## KO4ScZn2 (R-3m)
r2SCAN meta-GGA results
G: 59 GPa
E: 152 GPa

## Ruddlesden-Popper Ba2SnO4 (I4/mmm)
HSE06 hybrid DFT results
calculated direct gap E_g^dir: 4.72 eV

## Sn23O44 (P2/m), gap: G0W0, wavelength: 589, thickness: 500
r2SCAN with independent particles and G0W0's gap, at long wavelengths results
independent-particle refractive index in the long-wavelength limit: 1.91
static birefringence Δn (IPA): 0.122

## BHO2 (Pna21)
r2SCAN, for one domain at 0 K results
abs(d_33): 19.2 pC/N

## CoNi2CuSi4 (R-3m), spin-orbit: if heavy
r2SCAN meta-GGA results
logarithmic moment ω_log of the Eliashberg spectral function at the r2SCAN level, after any spin-orbit correction: 21.9 meV
electron–phonon coupling constant times mean square phonon energy (r2SCAN, including any spin–orbit correction): 265 meV²

## CaCuNiP2 (P4/nmm)
phonons alone in r2SCAN, at 300 K results
electron λ_mfp(300 K): 10.4 nm

## Ba2O8Pb3 (C2/m)
r2SCAN meta-GGA results
compression modulus: 87 GPa

## GaNb2O8Sc (P2)
r2SCAN meta-GGA results
density: 5.33 g cm⁻³
energy relative to the most stable decomposition products: 11 meV per atom
E_coh per atom: 6.49 eV per atom

## Al2As4GaGeLi (R3m)
r2SCAN meta-GGA results
G: 30 GPa
E: 77 GPa

## Cd5Cs4Cu2S8 (C2)
r2SCAN meta-GGA results
formation energy: -0.96 eV per atom

## MgNiO9P2Ti (001) (Pnma)
r2SCAN+U results
ionization potential: 7.21 eV

## LaO7SmZr2 (Imma)
HSE06 hybrid DFT results
remark: 4f levels left out
calculated direct gap E_g^dir: 5.22 eV

## Sc4N3 (C2/c)
r2SCAN meta-GGA results
volume per atom: 13.2 Å^3/atom

## CuLiMn5Te8 (P-42m)
r2SCAN meta-GGA results
volume per atom: 30.4 Å^3/atom

## ZnBiSb (P41212)
r2SCAN meta-GGA results
density: 6.65 g cm⁻³
energy relative to the most stable decomposition products: 59 meV per atom
E_coh per atom: 2.09 eV per atom

## beta-Nb2C (P-31m)
r2SCAN meta-GGA results
electron–phonon coupling constant times mean square phonon energy (r2SCAN, including any spin–orbit correction): 362 meV²
logarithmic moment ω_log of the Eliashberg spectral function at the r2SCAN level, after any spin-orbit correction: 23.8 meV

## As10Ru4Sb2Th (101) (C2/m)
r2SCAN meta-GGA results
surface energy per unit area: 1.53 J/m²

## H3Rh2 (R-3c)
r2SCAN meta-GGA results
volume per atom: 7.4 Å^3/atom

## BeCaO2 (P3121), temperature: 300
Boltzmann equation in PET-MAD, on a structure that the potential relaxed and DFT didn't results
κ_C/(κ_P + κ_C) at 300 K (phonon BTE, ML potential): 5.87 %
relative contribution of four-phonon processes to the scattering of heat-carrying modes at 300 K, from the Boltzmann transport equation with a machine-learned potential: 3.5 %
thermal-conductivity-weighted median phonon mean free path at 300 K from the BTE with a machine-learning interatomic potential: 47.5 nm
lattice contribution to the a-axis thermal conductivity at 300 K (MLFF + BTE): 7.91 W m⁻¹ K⁻¹
lattice thermal conductivity along the b axis at 300 K from the Boltzmann transport equation with a machine-learning potential: 7.91 W m⁻¹ K⁻¹
c-axis phonon thermal conductivity κ_ph at T = 300 K (Boltzmann transport equation, MLFF): 9.35 W m⁻¹ K⁻¹

## InP3S12Sb2 (I-4)
r2SCAN meta-GGA results
ion-clamped dielectric constant (r²SCAN): 6.86

## TiNi11Be8 (P4/mmm), (100) surface, no spin
r2SCAN meta-GGA results
surface energy per unit area: 2.68 J/m²

## GaNi3Te2 (P63/mmc)
r2SCAN meta-GGA results
volume per atom: 18.7 Å^3/atom

## Ba2BiNbO6 (10-14) (R-3)
r2SCAN meta-GGA results
surface energy per unit area: 0.64 J/m²

## HLi4 (01-12) (R-3m)
r2SCAN meta-GGA results
work function φ: 2.92 eV